Calculated properties

Formula; Symmetry; Case; Theory; Remark; Result
ScBi2AlO6; P21/c; Si substituting for Bi, 1 in 8; r²SCAN+rVV10; doubtful: differences from other cells or methods may come from unequal k-meshes, smearings or other settings; largest spin moment on one atom 0.171 μB
Ga3Al3P4As2; Pm, #6; neutral Al vacancy (V_Al) (site 3 of 3), periodic cell with 24 atoms; PBEsol; doubtful; "net spin moment of the cell 0.109 μB; largest spin moment on one atom 0.037 μB"
ordered Sn0.3Ge0.4Si0.3; Imm2, #44; B replacing Sn (B_Sn) (site 2 of 3), 1 of 9 replaced; HSE06; -; "computed widest gap near the Fermi level 0.576 eV; computed gap between filled and empty levels 0.000 eV"
CoAl5(10-10) slab; P-3m1, #164; 4.9 Å thick; MACE-MPA-0 (machine-learned potential); -; surface energy 1.1 J/m²
InBiS2(010) slab; C2/m, #12; 9.3 Å thick; r2SCAN; -; "mean distance to the nearest neighbour 2.583 Å; distance between the film's outermost nuclei 7.975 Å; shortest distance between two atoms 2.454 Å"
In3Ga3NP4As; P1, #1; -; r2SCAN; -; mean distance from Ga to its nearest neighbour 2.212 Å
ScRhPt2; C2/m, #12; -; r2SCAN; -; elastic Debye temperature 368.1 K
Ge2N2O; Cm, #8; Rh replacing Ge (Rh_Ge), 1 of 12 replaced; PBEsol; doubtful: it relaxed to a cell whose proportions differ from the given one's by over 8%; substitution energy 4.7 eV
AlB2-type BaGa2(11-20) slab; P6/mmm, #191; 8.7 Å thick; r2SCAN; -; "mean distance to the nearest neighbour 2.842 Å; distance between the film's outermost nuclei 7.029 Å; shortest distance between two atoms 2.454 Å"
ZrTi2Sn2Se10; C2/m; sheet, 2 layers; r²SCAN+D3(BJ); -; ionization potential 5.9 eV
Cd3STe2(11-20) slab; P3m1, #156; 11.1 Å thick; r2SCAN; -; electron affinity 4.0 eV
Mg3Cd3Se4Te2; P1, #1; neutral Mg vacancy (V_Mg) (site 1 of 3), periodic cell with 24 atoms; r2SCAN; doubtful: the moment doesn't fit the electron count, so bands are partly filled on this k-mesh; "net spin moment of the cell 1.777 μB; largest spin moment on one atom 0.317 μB"
Ta5Cu(110) slab; C2/m, #12; 6.4 Å thick; PBEsol; -; work function 4.1 eV
YSc2In3N6; P4/mmm; neutral In vacancy (site 2 of 2), 48-atom cell; r²SCAN+D3(BJ); doubtful: the moment doesn't fit the electron count, so bands are partly filled on this k-mesh; "computed widest gap near the Fermi level 0.275 eV; computed gap between filled and empty levels 0.000 eV"
CsHg; P-1, #2; Cd replacing Hg (Cd_Hg) (9-fold site), 1 of 16 replaced; r2SCAN; -; density of states within about 0.4 eV of the Fermi level 0.710 states/eV per atom
Sr2Sc4SO7; C2/m, #12; -; r2SCAN; -; volume 14 Å³ per atom
Y2IrNiAl(100) slab; Imm2, #44; 4.1 Å thick; PBEsol; doubtful; density of states within about 0.2 eV of the Fermi level 0.730 states/eV per atom
TaMo3Se4Te4; P1, #1; neutral Se vacancy (V_Se) (site 2 of 4), periodic cell with 24 atoms; HSE03; -; density of states within about 0.4 eV of the Fermi level 0.114 states/eV per atom
Sr2ZnTe2F2; P-4m2, #115; In replacing Zn (In_Zn), 1 of 4 replaced; HSE06; -; "computed widest gap near the Fermi level 1.374 eV; computed gap between filled and empty levels 0.000 eV"
Hf2CuGa(110) slab; Fm-3m, #225; 9.2 Å thick; LDA; -; density of states within about 0.2 eV of the Fermi level 0.916 states/eV per atom
RuNi3Al4; P4/mmm, #123; -; r²SCAN+rVV10; -; volume 12 Å³ per atom
Zr2Sn3S7Se3; Cm, #8; -; r²SCAN+rVV10; doubtful: it includes the strain energy of another functional's geometry; formation energy -1.0 eV per atom
Mo2C; P-31m; Re substituting for Mo, 1 in 18; r2SCAN; -; density of states within about 0.4 eV of the Fermi level 0.632 states/eV per atom
Au7Ag2In2(110) slab; C2/m, #12; 12.4 Å thick; HSE06; doubtful: it includes the strain energy of another functional's geometry; surface energy 0.8 J/m²